| formula | symmetry | case | functional | remark | result |
|---|---|---|---|---|---|
| Ba2ScSbO6 | Fm-3m | temperature: 300 | Boltzmann equation in the hybrid HSE06 | - | mean lattice thermal conductivity in HSE06 at 300 K 8.3 W/(m K); lattice thermal conductivity in its worst direction at 300 K by the Boltzmann equation in HSE06 8.31 W/(m K); ratio of the best direction's lattice thermal conductivity to the worst's at 300 K by the Boltzmann equation in HSE06 1.00; mean width of the phonons, as a share of their frequency, at 300 K by the Boltzmann equation in HSE06 1.60 %; share of the lattice thermal conductivity that is tunnelling between modes at 300 K by the Boltzmann equation in HSE06 3.48 % |
| weberite Pb<sub>2</sub>Sb<sub>2</sub>O<sub>7</sub> | No. 46 | temperature: 300 | Boltzmann equation in the hybrid HSE06 | - | mean lattice thermal conductivity in HSE06 at 300 K 1.75 W/(m K); lattice thermal conductivity in its worst direction at 300 K by the Boltzmann equation in HSE06 1.57 W/(m K); ratio of the best direction's lattice thermal conductivity to the worst's at 300 K by the Boltzmann equation in HSE06 1.28; mean width of the phonons, as a share of their frequency, in HSE06 at 300 K 3.0 %; share of the lattice thermal conductivity that is tunnelling between modes at 300 K by the Boltzmann equation in HSE06 29.30 % |
| RhAlO<sub>3</sub> | No. 161 | temperature: 300 | Boltzmann equation in the hybrid HSE06 | - | mean lattice thermal conductivity in HSE06 at 300 K 37.9 W/(m K); lattice thermal conductivity in its worst direction at 300 K by the Boltzmann equation in HSE06 36.64 W/(m K); ratio of the best direction's lattice thermal conductivity to the worst's at 300 K by the Boltzmann equation in HSE06 1.11; mean width of the phonons, as a share of their frequency, at 300 K by the Boltzmann equation in HSE06 0.60 %; share of the lattice thermal conductivity that is tunnelling between modes at 300 K by the Boltzmann equation in HSE06 0.58 % |
| hexagonal La<sub>2</sub>O<sub>3</sub> | No. 164 | temperature: 300 | Boltzmann equation in the hybrid HSE06 | - | mean lattice thermal conductivity in HSE06 at 300 K 3.3 W/(m K); lattice thermal conductivity in its worst direction at 300 K by the Boltzmann equation in HSE06 3.08 W/(m K); ratio of the best direction's lattice thermal conductivity to the worst's at 300 K by the Boltzmann equation in HSE06 1.09; mean width of the phonons, as a share of their frequency, at 300 K by the Boltzmann equation in HSE06 4.71 %; share of the lattice thermal conductivity that is tunnelling between modes at 300 K by the Boltzmann equation in HSE06 9.25 % |
| ordered Cs<sub>0.5</sub>Li<sub>0.5</sub>GaSCl<sub>2</sub> | No. 1 | temperature: 300 | Boltzmann equation in the hybrid HSE06 | - | mean lattice thermal conductivity in HSE06 at 300 K 0.44 W/(m K); lattice thermal conductivity in its worst direction at 300 K by the Boltzmann equation in HSE06 0.37 W/(m K); ratio of the best direction's lattice thermal conductivity to the worst's at 300 K by the Boltzmann equation in HSE06 1.58; mean width of the phonons, as a share of their frequency, at 300 K by the Boltzmann equation in HSE06 5.58 %; share of the lattice thermal conductivity that is tunnelling between modes at 300 K by the Boltzmann equation in HSE06 30.52 % |
| Rb2Si2O5 | C2/c | temperature: 300 | Boltzmann equation in the hybrid HSE06 | - | mean lattice thermal conductivity in HSE06 at 300 K 0.49 W/(m K); lattice thermal conductivity in its worst direction at 300 K by the Boltzmann equation in HSE06 0.42 W/(m K); ratio of the best direction's lattice thermal conductivity to the worst's at 300 K by the Boltzmann equation in HSE06 1.30; mean width of the phonons, as a share of their frequency, at 300 K by the Boltzmann equation in HSE06 4.93 %; share of the lattice thermal conductivity that is tunnelling between modes at 300 K by the Boltzmann equation in HSE06 51.04 % |
| AlAsO4 | Cmmm | temperature: 300 | Boltzmann equation in the hybrid HSE06 | - | mean lattice thermal conductivity in HSE06 at 300 K 51.1 W/(m K); lattice thermal conductivity in its worst direction at 300 K by the Boltzmann equation in HSE06 27.15 W/(m K); ratio of the best direction's lattice thermal conductivity to the worst's at 300 K by the Boltzmann equation in HSE06 2.59; mean width of the phonons, as a share of their frequency, at 300 K by the Boltzmann equation in HSE06 0.83 %; share of the lattice thermal conductivity that is tunnelling between modes at 300 K by the Boltzmann equation in HSE06 0.64 % |
| ZnCuO<sub>2</sub> | No. 131 | temperature: 300 | Boltzmann equation in the hybrid HSE06 | without scattering by spins | mean lattice thermal conductivity in HSE06 at 300 K 33.4 W/(m K); lattice thermal conductivity in its worst direction at 300 K by the Boltzmann equation in HSE06 16.73 W/(m K); ratio of the best direction's lattice thermal conductivity to the worst's at 300 K by the Boltzmann equation in HSE06 2.50 |
| ScRh(BO3)2 | R-3 | temperature: 300 | Boltzmann equation in the hybrid HSE06 | - | mean lattice thermal conductivity in HSE06 at 300 K 27.9 W/(m K); lattice thermal conductivity in its worst direction at 300 K by the Boltzmann equation in HSE06 21.10 W/(m K); ratio of the best direction's lattice thermal conductivity to the worst's at 300 K by the Boltzmann equation in HSE06 1.48; mean width of the phonons, as a share of their frequency, at 300 K by the Boltzmann equation in HSE06 0.78 %; share of the lattice thermal conductivity that is tunnelling between modes at 300 K by the Boltzmann equation in HSE06 0.99 % |
| Tl<sub>6</sub>MgCs<sub>6</sub>Ge<sub>6</sub> | No. 148 | temperature: 300 | Boltzmann equation in the hybrid HSE06 | - | mean lattice thermal conductivity in HSE06 at 300 K 0.23 W/(m K); lattice thermal conductivity in its worst direction at 300 K by the Boltzmann equation in HSE06 0.21 W/(m K); ratio of the best direction's lattice thermal conductivity to the worst's at 300 K by the Boltzmann equation in HSE06 1.09; mean width of the phonons, as a share of their frequency, at 300 K by the Boltzmann equation in HSE06 6.71 %; share of the lattice thermal conductivity that is tunnelling between modes at 300 K by the Boltzmann equation in HSE06 28.12 % |
| NbNaO<sub>2</sub> | No. 187 | temperature: 300 | Boltzmann equation in the hybrid HSE06 | - | mean lattice thermal conductivity in HSE06 at 300 K 31.6 W/(m K); lattice thermal conductivity in its worst direction at 300 K by the Boltzmann equation in HSE06 9.85 W/(m K); ratio of the best direction's lattice thermal conductivity to the worst's at 300 K by the Boltzmann equation in HSE06 4.31; mean width of the phonons, as a share of their frequency, at 300 K by the Boltzmann equation in HSE06 0.97 %; share of the lattice thermal conductivity that is tunnelling between modes at 300 K by the Boltzmann equation in HSE06 0.35 % |
| TaCuO<sub>3</sub> | No. 167 | temperature: 300 | Boltzmann equation in the hybrid HSE06 | - | mean lattice thermal conductivity in HSE06 at 300 K 5.62 W/(m K); lattice thermal conductivity in its worst direction at 300 K by the Boltzmann equation in HSE06 5.30 W/(m K); ratio of the best direction's lattice thermal conductivity to the worst's at 300 K by the Boltzmann equation in HSE06 1.18; mean width of the phonons, as a share of their frequency, in HSE06 at 300 K 4.1 %; share of the lattice thermal conductivity that is tunnelling between modes at 300 K by the Boltzmann equation in HSE06 10.45 % |